Computed values

Crystal; Case; Functional; Remark; Barrier for the same area of wall without the defect [eV]
Y-for-Zr substitution at the (100)-plane 180° ferroelectric domain wall in o-phase (Pca2_1) ZrO2; with the tetragonal pattern reversed and the polar layers in register, charge -1, defect at (0, 0, 0) of the non-polar parent's cell, one defect per 51 Å² of wall, wall moving with oxygen crossing the cation plane; LDA on r2SCAN+rVV10 geometries; not checked against measurements; 0.103
a proton bound to O at the 180° domain wall on (100) in tetragonal PbTiO3; with a and b clamped to SrTiO3, charge +1, defect at (0.5, 0, 0.5) of the non-polar parent's cell, one defect per 65 Å² of wall, wall moving held flat; LDA on r2SCAN+rVV10 geometries; "not checked against measurements; may not be converged with the cell's length"; 0.360
H in place of O at the 180° domain wall on (100) in polar orthorhombic (Pca21) Hf0.5Zr0.5O2; with the tetragonal pattern reversed and the polar layers in register, cations ordered in planes that alternate along c, charge +1, defect at (0.25, 0.75, 0.25) of the non-polar parent's cell, 3-fold O site, one defect per 51 Å² of wall, wall moving with oxygen crossing the cation plane; LDA on r2SCAN+rVV10 geometries; not checked against measurements; 0.138
Sr_Al at the 180° (10-10) domain wall in wurtzite AlN; zigzag inversion domain wall IDB*, defect charge -1, one defect in every 93 Å² of wall plane, wall held planar throughout its motion; PBEsol on r2SCAN+rVV10 geometries; not checked against measurements; 2.868
Gd-for-Hf substitution at the (010)-plane 180° ferroelectric domain wall in o-phase (Pca2_1) HfO2; Pbca-type wall (tetragonal X2⁻ mode changes sign, polar layers in register), net charge -1, defect at fractional position (0, 0, 0) of the nonpolar parent, wall area 53 Å² per defect, wall migration by the shift-across path (O crosses the cation plane); LDA on r2SCAN+rVV10 geometries; not checked against measurements; 0.840
proton sitting on O at the 180° domain wall parallel to (010) in the polar orthorhombic Pca2₁ phase of ZrO2; no sign change of the tetragonal X2⁻ mode, polar layers in register, net charge +1, defect at fractional position (0.25, 0.25, 0.25) of the nonpolar parent, O site with CN = 4, wall area 54 Å² per defect, wall migration by the shift-inside path (O stays in its cation tetrahedron); PBEsol on r2SCAN+rVV10 geometries; not checked against measurements; 0.098
Y_Hf at the head-to-tail 90° (011) DW in o-HfO2 (Pca21); b/c-exchange twin generated by (a,c,b), defect carrying charge -1 at (0, 0, 0) in the high-symmetry nonpolar cell, 1 per 74 Å² of twin wall, each O ion keeps its cation tetrahedron as the wall shifts; r2SCAN on r2SCAN+rVV10 geometries; not checked against measurements; 0.064
V_O at the 180° domain wall parallel to (100) in the polar orthorhombic Pca2₁ phase of ZrO2; with the tetragonal pattern reversed and the polar layers in register, charge 0, defect at (0.25, 0.75, 0.25) of the non-polar parent's cell, 3-fold O site, one defect per 51 Å² of wall, wall moving with oxygen crossing the cation plane; r2SCAN+rVV10; not checked against measurements; 0.077
vacancy of Pb paired with a vacancy of O at the 180° domain wall on (100) in tetragonal PbTiO3; ab plane clamped to a SrTiO3 substrate, net defect charge 0, positions (0, 0, 0) and (-0.5, -0.5, 0) in the non-polar parent unit cell, 65 Å² of wall per defect pair, wall kept flat as it moves; r2SCAN+rVV10; not checked against measurements; 0.317
Al-for-Hf substitution at the (010)-plane 180° ferroelectric domain wall in o-phase (Pca2_1) Hf0.5Zr0.5O2; with the tetragonal pattern kept and the polar layers in register, cations ordered in planes that alternate along c, at -2% biaxial strain across the polar axis, charge -1, defect at (0, 0, 0) of the non-polar parent's cell, one defect per 53 Å² of wall, wall moving with oxygen staying in its cation tetrahedron; r2SCAN+rVV10; not checked against measurements; 0.116
N in place of O at the 180° domain wall on (010) in polar orthorhombic (Pca21) HfO2; with the tetragonal pattern reversed and the polar layers in register, which is locally Pbca, at +1% biaxial strain across the polar axis, charge -1, defect at (0.25, 0.25, 0.25) of the non-polar parent's cell, 4-fold O site, one defect per 53 Å² of wall, wall moving with oxygen crossing the cation plane; HSE06 on r2SCAN+rVV10 geometries; not checked against measurements; 0.973
a vacancy of N at the 180° domain wall on (10-10) in wurtzite GaN; the zigzag inversion boundary IDB*, charge +1, one defect per 99 Å² of wall, wall moving held flat; r2SCAN on r2SCAN+rVV10 geometries; not checked against measurements; 3.418
V_O at the 180° domain wall parallel to (110) in the polar orthorhombic Pca2₁ phase of HfO2; with the tetragonal pattern reversed and the polar layers in register, charge +2, defect at (0.25, 0.75, 0.25) of the non-polar parent's cell, 3-fold O site, one defect per 73 Å² of wall, wall moving with oxygen crossing the cation plane; HSE06 on r2SCAN+rVV10 geometries; "not checked against measurements; depends on the cell's width"; 0.308
Hf_Al at the 180° (10-10) domain wall in wurtzite AlN; zigzag polarity inversion boundary (IDB*), +2% biaxial strain normal to [0001], defect charge +1 e, one defect for every 93 Å² of boundary, boundary forced to advance as a plane; r2SCAN on r2SCAN+rVV10 geometries; not checked against measurements; 2.541
Hf_Ga at the 180° (21-30) domain wall in wurtzite GaN; IDB* wall with one kink per 2.5 unit cells, moving by kink propagation, q = +1, wall area per defect 87 Å²; LDA on r2SCAN+rVV10 geometries; not checked against measurements; 1.146
Mg in place of Al at the 180° domain wall on (10-10) in wurtzite AlN; the zigzag inversion boundary IDB*, at +2% biaxial strain across the polar axis, charge -1, one defect per 93 Å² of wall, wall moving held flat; r2SCAN+rVV10; not checked against measurements; 2.525